formula; case; theory; remark; soft phonon frequency for polarization along a [cm-1]; soft-mode wavenumber along b [cm-1]; soft-mode frequency (E ∥ c) [cm-1]; soft-mode fraction of the ionic dielectric tensor component ε_ion,aa; Δε_soft/ε_ion along b; soft-mode fraction of the ionic dielectric constant along c
a (001) superlattice of rock-salt MgO and CaO; 1 and 1 cation planes in turn, stress-free, space group P4/mmm, pseudocubic axes a ≤ b; r²SCAN+rVV10; this method missed its lab check; 131; 131; 112; 0.93; 0.93; 0.96
TiO2:Mg,F (rutile, 1 Mg_Ti + 2 F_O in 16 f.u.); energetically most favorable arrangement found, stress-free monoclinic cell (Cm), referred to ideal rutile axes with a ≤ b; DFT-PBEsol; "the same calculation in r2SCAN+rVV10 missed its lab check; functionals disagree on whether it's polar; the soft mode is very sensitive to the pseudopotentials; the cell is polar, so this may be a frozen ferroelectric's response; undoped rutile TiO2 comes out much too soft"; 37; 37; 68; 0.59; 0.59; 0.12
8-formula-unit perovskite SrHfO3 cell containing 1 Ga and 1 Ta in place of Hf atoms; lowest-energy configuration found, zero stress, space group P-1, pseudocubic axes with a ≤ b ≤ c; DFT (LDA); the same calculation in r2SCAN+rVV10 missed its lab check; 196; 250; 188; 0.15; 0.12; 0.13
TiO2:Sc,Cl (rutile, 2 Sc_Ti + 2 Cl_O in 8 f.u.); lowest arrangement found, stress-free, space group Imma, the ideal rutile cell's axes a ≤ b; DFT-PBEsol; "the same calculation in r2SCAN+rVV10 missed its lab check; its symmetry isn't settled; undoped rutile TiO2 comes out much too soft"; 13; 13; 41; 0.85; 0.85; 0.25